Calculated properties

Compound & Space group & Method & Remark & ΔH$_f$ [eV per atom] \\
\hline
tetragonal ZrZnAl$_2$ & P4/mmm & r2SCAN meta-GGA & - & -0.52 \\
hexagonal HfAgSn & P6$_3$mc & DFT (PBEsol) & - & -0.22 \\
YNb2B6 & P6/mmm & r2SCAN+rVV10 & - & -0.76 \\
tetragonal W$_2$Mo$_3$ & I4/mmm & HSE06 hybrid DFT & - & 0.00 \\
tetragonal AuIn$_2$AsTe$_2$ & I$\bar{4}$m2 & r2SCAN meta-GGA & - & -0.32 \\
rhombohedral Hf$_3$Nb$_3$Au$_2$ & R32 & WC & - & -0.27 \\
tetragonal InAl$_3$Sb$_4$ & I$\bar{4}$2m & rSCAN & doubtful: it includes the strain energy of another functional's geometry & -0.28 \\
trigonal V$_3$CrSe$_8$ & P$\bar{3}$m1 & rVV10 & doubtful & -0.58 \\